We ran r²SCAN+rVV10 on GeP2 [Pbam] (300 K) and found that its intragrain lattice thermal conductivity along a for a grain size of 100 nm is 4.5 W/m·K, its phonon thermal conductivity in the b direction inside one 100 nm grain is 1.1 W/m·K and its lattice thermal conductivity along the c axis within a single 100 nm grain is 29 W/m·K.

We ran DFT-r2SCAN on AlCa3N3 [Cmce] and found that its square root of the per-axis mean-square displacement (MSD) of Ca at 298 K is 0.088 angstrom, its square root of the per-axis mean-square displacement (MSD) of Al at 298 K is 0.072 angstrom and its square root of the per-axis mean-square displacement (MSD) of N at 298 K is 0.086 angstrom.

We ran HSE06 + spin-orbit coupling on ReThB4 [Cmmm] and found that its undoped Seebeck coefficient at room temperature is -4 uV/K, its undoped Seebeck coefficient at 600 K is -8 uV/K and its undoped Seebeck coefficient at 900 K is -11 uV/K.

When holes in Al2CO [R-3m] is calculated with HSE06 + spin-orbit coupling, the thermoelectric power at room temperature and a carrier density of 1e+18 cm⁻³ is 613 uV/K, the thermoelectric power at room temperature and a carrier density of 1e+19 cm⁻³ is 415 uV/K, the thermoelectric power at room temperature and a carrier density of 1e+20 cm⁻³ is 216 uV/K and the thermoelectric power at room temperature and a carrier density of 1e+21 cm⁻³ is 43 uV/K.

When Sr2TeI2 [P-3m1] is calculated with r²SCAN+rVV10, the heat capacity per unit mass at constant volume and 298 K is 0.220 J/g·K.

We ran r²SCAN+rVV10 on WV3Se8 [Cm] and found that its ΔE_hull is 21 meV/atom, its cohesive energy is 4.51 eV per atom, its ρ_calc is 6.53 g/cc and its formation energy with SOC is -0.770 eV per atom.

When RhAsP [P21/c] (at 300 K) is calculated with DFT-r2SCAN, the frequency below which phonons contribute 50% of κL is 91 cm^-1 and the frequency below which phonons contribute 90% of κL is 162 cm^-1.

We ran DFT-r2SCAN on CuTb3SiS7 [P63] (600 K) and found that its median phonon MFP for thermal transport is 20 nm, its median group velocity of heat-carrying phonons is 2.4 km s⁻¹ and its median τ of heat-carrying phonons is 8.0 ps.